First-principles data

When WTeMo₂O₁₂ in P4, #75 is calculated with SevenNet-l3i5 (machine-learned potential) (remark: doubtful: the cell and its end members may not have kept one structure), the mixing energy relative to WMoO₆ and TeMoO₆ in the P4cc structure is 0.611 meV/atom.